With DFT (r2SCAN), we obtain for an In atom (bonded to 6 O; 2.88 Å from the defect) at interstitial H (charge +1; as a hydroxyl; nearest metals In at 2.4 Å, In at 2.7 Å, Zn at 2.8 Å, Ga at 2.8 Å and In at 2.9 Å) in amorphous InGaZnO4 (remark: not checked against measurements; a learned potential made the glass; without the cell's charged background, about 0.2 eV higher per unit of positive charge; with the core hole its sign may differ) an In 1s BE shift (initial state only) vs. mean In BE of the defect-free film of 0.29 eV and an In 1s BE shift (initial state only, same atom, defective minus pristine) of -0.01 eV.

Calculations on the reaction RuO(PhEt)* → Ru(PhEt)* + O* on Ru(10-15) (PhEt: ethylbenzene) with RPBE//rev-vdW-DF2 (remark: this method puts whole depositions too far uphill) yield a reaction energy relative to isolated adsorbed species, without coadsorbate interactions of -0.63 eV.

With DFT (r2SCAN), we obtain for an O atom (neighbours Ga at 2.11 Å (which has 5 O), In at 2.16 Å (6 O), In at 2.17 Å (6 O), In at 2.28 Å (4 O); 3.07 Å from the defect) at an O vacancy (charge +1; the missing O was bonded to 4 In; nearest metals In at 2.1 Å, In at 2.2 Å, In at 2.6 Å, In at 2.6 Å and In at 3.7 Å) in amorphous oxide with a metal composition of In:Ga:Zn = 3:1:1 (remark: a learned potential made the glass; the structure isn't a minimum in HSE06; it may ionize in a larger cell; this form is never the stable one in HSE06) a s-channel spin population in the atom's projector augmented-wave sphere of 0.007 electrons and an atomic p spin population (PAW sphere) of 0.041 electrons.

Calculations on beta-Ga$_2$O$_3$ (C2/m) containing 1.6×10²¹ tin atoms per cubic centimeter in place of 4.17% of its gallium atoms (periodic array of neutral dopants, site beside 6 O, at the undoped r2SCAN lattice, site symmetry m, no spin-orbit coupling) with TASK on r2SCAN geometries (remark: the same calculation in HSE06 missed its lab check) yield a rigid-band electron optical mass along [100] of the dopant-free host at the same carrier concentration of 0.517 m0, a conductivity effective mass along b for the undoped host with rigid bands filled to the same electron concentration of 0.482 m0 and an optical mass for E ⊥ ab in the rigid-band model of the undoped crystal at matched electron density of 0.480 m0.